First-principles data

At the DFT (r2SCAN) level, an AlGa2In2Sb5(100) slab (I-4m2, No. 119) (4.4 Å film) shows a surface energy of 0.43 J/m2.
According to MACE-MPA-0 (machine-learned potential), the (10-10) surface of Ti2Co3Si (P63/mmc) (8.3 Å film) has a surface energy of 2.55 J/m2.
At the DFT (LDA) level, an AuHf2Ni2(100) slab (P4/mbm, No. 127) (10.4 Å film) (remark: doubtful: it includes the strain energy of another functional's geometry) shows a surface energy of 2.37 J/m2.
At the SevenNet-l3i5 (machine-learned potential) level, a BiPt2Sn(11-20) slab (P-6m2, No. 187) (8.5 Å film) shows a surface energy of 0.51 J/m2.